According to r²SCAN + spin-orbit coupling, electrons in Fe(C$_{4}$H$_{4}$N$_{8}$)(SCN)$_{2}$·2H$_{2}$O (space group #2) (remark: The undoped crystal's own electrons and holes change the coefficient by 10 μV/K or more up to 10¹⁹ per cm³ at 600 K and up to 10²⁰ at 900 K, and the second set's often at heavier doping and lower temperature too. Those values hang on the gap, and on giving electrons and holes the same relaxation time. r2SCAN usually makes a gap too narrow; The electrons are so heavy that they may hop rather than move in bands, which the calculation assumes) has a Seebeck coefficient at 900 K and a carrier concentration of 1e+18 cm⁻³ of -7 μV K⁻¹.

According to HSE06 + spin-orbit coupling, holes in GaS (space group #187) has a Seebeck coefficient at 900 K and a carrier concentration of 1e+21 cm⁻³ of 78 μV K⁻¹.

At the HSE06 + spin-orbit coupling level, holes in K2TiF6 (space group P63mc) (remark: The holes are so heavy that they may hop rather than move in bands, which the calculation assumes) shows a Seebeck coefficient at 900 K and a carrier concentration of 1e+18 cm⁻³ of 930 μV K⁻¹, a Seebeck coefficient at 900 K and a carrier concentration of 1e+19 cm⁻³ of 732 μV K⁻¹, a Seebeck coefficient at 900 K and a carrier concentration of 1e+20 cm⁻³ of 534 μV K⁻¹ and a Seebeck coefficient at 900 K and a carrier concentration of 1e+21 cm⁻³ of 335 μV K⁻¹.

According to HSE06 + spin-orbit coupling, holes in ordered Ba$_{0.8}$Sr$_{0.2}$SnO$_{3}$ (space group #123) has a Seebeck coefficient at 900 K and a carrier concentration of 1e+18 cm⁻³ of 837 μV K⁻¹, a Seebeck coefficient at 900 K and a carrier concentration of 1e+19 cm⁻³ of 639 μV K⁻¹, a Seebeck coefficient at 900 K and a carrier concentration of 1e+20 cm⁻³ of 441 μV K⁻¹ and a Seebeck coefficient at 900 K and a carrier concentration of 1e+21 cm⁻³ of 249 μV K⁻¹.

According to HSE06 + spin-orbit coupling, holes in Ca$_{5}$Ta$_{4}$O$_{15}$ (space group #165) (remark: The holes are so heavy that they may hop rather than move in bands, which the calculation assumes) has a Seebeck coefficient at 900 K and a carrier concentration of 1e+18 cm⁻³ of 890 μV K⁻¹, a Seebeck coefficient at 900 K and a carrier concentration of 1e+19 cm⁻³ of 691 μV K⁻¹, a Seebeck coefficient at 900 K and a carrier concentration of 1e+20 cm⁻³ of 493 μV K⁻¹ and a Seebeck coefficient at 900 K and a carrier concentration of 1e+21 cm⁻³ of 295 μV K⁻¹.

At the HSE06 + spin-orbit coupling level, holes in Li$_{4}$Ba$_{3}$Sb$_{4}$ (space group #71) shows a Seebeck coefficient at 900 K and a carrier concentration of 1e+18 cm⁻³ of -5 μV K⁻¹ and a Seebeck coefficient at 900 K and a carrier concentration of 1e+19 cm⁻³ of 5 μV K⁻¹.

At the r²SCAN + spin-orbit coupling level, holes in ordered Ba$_{0.5}$Sr$_{1.5}$Sn (space group #26) (remark: The undoped crystal's own electrons and holes change the coefficient by 10 μV/K or more up to 10¹⁹ per cm³ at 600 K and up to 10²⁰ at 900 K, and the second set's often at heavier doping and lower temperature too. Those values, of which some even have their sign reversed, hang on the gap, and on giving electrons and holes the same relaxation time. r2SCAN usually makes a gap too narrow) shows a Seebeck coefficient at 900 K and a carrier concentration of 1e+19 cm⁻³ of 50 μV K⁻¹.

According to HSE06 + spin-orbit coupling, holes in Nb2NiSe2S4 (space group C2/m) has a Seebeck coefficient at 900 K and a carrier concentration of 1e+21 cm⁻³ of -1 μV K⁻¹.

At the HSE06 + spin-orbit coupling level, electrons in Ga$_{2}$TeS$_{2}$ (space group #109) shows a Seebeck coefficient at 900 K and a carrier concentration of 1e+18 cm⁻³ of -675 μV K⁻¹, a Seebeck coefficient at 900 K and a carrier concentration of 1e+19 cm⁻³ of -477 μV K⁻¹, a Seebeck coefficient at 900 K and a carrier concentration of 1e+20 cm⁻³ of -284 μV K⁻¹ and a Seebeck coefficient at 900 K and a carrier concentration of 1e+21 cm⁻³ of -112 μV K⁻¹.

According to HSE06 + spin-orbit coupling, holes in SrAl12O19 (space group P63/mmc) has a Seebeck coefficient at 900 K and a carrier concentration of 1e+18 cm⁻³ of 672 μV K⁻¹, a Seebeck coefficient at 900 K and a carrier concentration of 1e+19 cm⁻³ of 474 μV K⁻¹, a Seebeck coefficient at 900 K and a carrier concentration of 1e+20 cm⁻³ of 277 μV K⁻¹ and a Seebeck coefficient at 900 K and a carrier concentration of 1e+21 cm⁻³ of 97 μV K⁻¹.

According to HSE06 + spin-orbit coupling, electrons in cubic antiperovskite PdCu$_{3}$N has a Seebeck coefficient at 900 K and a carrier concentration of 1e+18 cm⁻³ of -18 μV K⁻¹, a Seebeck coefficient at 900 K and a carrier concentration of 1e+19 cm⁻³ of -21 μV K⁻¹, a Seebeck coefficient at 900 K and a carrier concentration of 1e+20 cm⁻³ of -46 μV K⁻¹ and a Seebeck coefficient at 900 K and a carrier concentration of 1e+21 cm⁻³ of -78 μV K⁻¹.

At the r²SCAN + spin-orbit coupling level, electrons in triclinic Sn$_{2}$P$_{2}$O$_{7}$ shows a Seebeck coefficient at 900 K and a carrier concentration of 1e+21 cm⁻³ of -55 μV K⁻¹.

According to HSE06 + spin-orbit coupling, holes in Sr$_{2}$Sn$_{3}$O$_{8}$ (space group #12) has a Seebeck coefficient at 900 K and a carrier concentration of 1e+18 cm⁻³ of 842 μV K⁻¹, a Seebeck coefficient at 900 K and a carrier concentration of 1e+19 cm⁻³ of 644 μV K⁻¹, a Seebeck coefficient at 900 K and a carrier concentration of 1e+20 cm⁻³ of 446 μV K⁻¹ and a Seebeck coefficient at 900 K and a carrier concentration of 1e+21 cm⁻³ of 250 μV K⁻¹.

According to r²SCAN + spin-orbit coupling, holes in ZrI2 (space group Pmn21) (remark: The undoped crystal's own electrons and holes change the coefficient by 10 μV/K or more up to 10¹⁸ per cm³ at 300 K, up to 10²⁰ at 600 K and up to 10²⁰ at 900 K, and the second set's often at heavier doping and lower temperature too. Those values, of which some even have their sign reversed, hang on the gap, and on giving electrons and holes the same relaxation time. r2SCAN usually makes a gap too narrow. HSE06 gives these bands a gap of 0.65 eV) has a Seebeck coefficient at 900 K and a carrier concentration of 1e+19 cm⁻³ of -13 μV K⁻¹.

At the r²SCAN + spin-orbit coupling level, electrons in Pb$_{2}$Bi$_{2}$Se$_{5}$ (space group #164) (remark: The undoped crystal's own electrons and holes change the coefficient by 10 μV/K or more up to 10¹⁹ per cm³ at 600 K and up to 10¹⁹ at 900 K, and the second set's often at heavier doping and lower temperature too. Those values, of which some even have their sign reversed, hang on the gap, and on giving electrons and holes the same relaxation time. r2SCAN usually makes a gap too narrow. HSE06 gives these bands a gap of 0.30 eV) shows a Seebeck coefficient at 900 K and a carrier concentration of 1e+18 cm⁻³ of 50 μV K⁻¹ and a Seebeck coefficient at 900 K and a carrier concentration of 1e+19 cm⁻³ of -26 μV K⁻¹.

According to HSE06 + spin-orbit coupling, holes in CuInSeS (space group I212121) has a Seebeck coefficient at 900 K and a carrier concentration of 1e+18 cm⁻³ of 672 μV K⁻¹, a Seebeck coefficient at 900 K and a carrier concentration of 1e+19 cm⁻³ of 530 μV K⁻¹, a Seebeck coefficient at 900 K and a carrier concentration of 1e+20 cm⁻³ of 335 μV K⁻¹ and a Seebeck coefficient at 900 K and a carrier concentration of 1e+21 cm⁻³ of 156 μV K⁻¹.

At the r²SCAN + spin-orbit coupling level, electrons in ZnS (space group #156) shows a Seebeck coefficient at 900 K and a carrier concentration of 1e+18 cm⁻³ of -430 μV K⁻¹, a Seebeck coefficient at 900 K and a carrier concentration of 1e+19 cm⁻³ of -237 μV K⁻¹ and a Seebeck coefficient at 900 K and a carrier concentration of 1e+20 cm⁻³ of -88 μV K⁻¹.

At the HSE06 + spin-orbit coupling level, holes in 3R-CaSi2 (space group R-3m) shows a Seebeck coefficient at 900 K and a carrier concentration of 1e+18 cm⁻³ of -55 μV K⁻¹, a Seebeck coefficient at 900 K and a carrier concentration of 1e+19 cm⁻³ of -55 μV K⁻¹, a Seebeck coefficient at 900 K and a carrier concentration of 1e+20 cm⁻³ of -50 μV K⁻¹ and a Seebeck coefficient at 900 K and a carrier concentration of 1e+21 cm⁻³ of 16 μV K⁻¹.

According to HSE06, electrons in Bi$_{7}$Ta$_{3}$O$_{18}$ (space group #12) has a Seebeck coefficient at 900 K and a carrier concentration of 1e+18 cm⁻³ of -686 μV K⁻¹, a Seebeck coefficient at 900 K and a carrier concentration of 1e+19 cm⁻³ of -488 μV K⁻¹, a Seebeck coefficient at 900 K and a carrier concentration of 1e+20 cm⁻³ of -294 μV K⁻¹ and a Seebeck coefficient at 900 K and a carrier concentration of 1e+21 cm⁻³ of -117 μV K⁻¹.

According to HSE06 + spin-orbit coupling, electrons in rucklidgeite (PbBi$_{2}$Te$_{4}$) has a Seebeck coefficient at 900 K and a carrier concentration of 1e+19 cm⁻³ of -3 μV K⁻¹.

According to r²SCAN + spin-orbit coupling, electrons in Pb5Zr4TiO15 (space group Cm) has a Seebeck coefficient at 900 K and a carrier concentration of 1e+18 cm⁻³ of -677 μV K⁻¹, a Seebeck coefficient at 900 K and a carrier concentration of 1e+19 cm⁻³ of -479 μV K⁻¹, a Seebeck coefficient at 900 K and a carrier concentration of 1e+20 cm⁻³ of -285 μV K⁻¹ and a Seebeck coefficient at 900 K and a carrier concentration of 1e+21 cm⁻³ of -111 μV K⁻¹.

At the HSE06 + spin-orbit coupling level, holes in alpha-CsHF2 (space group I4/mcm) shows a Seebeck coefficient at 900 K and a carrier concentration of 1e+18 cm⁻³ of 865 μV K⁻¹, a Seebeck coefficient at 900 K and a carrier concentration of 1e+19 cm⁻³ of 667 μV K⁻¹, a Seebeck coefficient at 900 K and a carrier concentration of 1e+20 cm⁻³ of 469 μV K⁻¹ and a Seebeck coefficient at 900 K and a carrier concentration of 1e+21 cm⁻³ of 274 μV K⁻¹.

According to HSE06 + spin-orbit coupling, holes in BiTe (space group P-3m1) has a Seebeck coefficient at 900 K and a carrier concentration of 1e+18 cm⁻³ of -33 μV K⁻¹, a Seebeck coefficient at 900 K and a carrier concentration of 1e+19 cm⁻³ of -30 μV K⁻¹ and a Seebeck coefficient at 900 K and a carrier concentration of 1e+20 cm⁻³ of 1 μV K⁻¹.

At the r²SCAN + spin-orbit coupling level, electrons in TlHP$_{2}$O$_{7}$ (space group #14) shows a Seebeck coefficient at 900 K and a carrier concentration of 1e+21 cm⁻³ of -47 μV K⁻¹.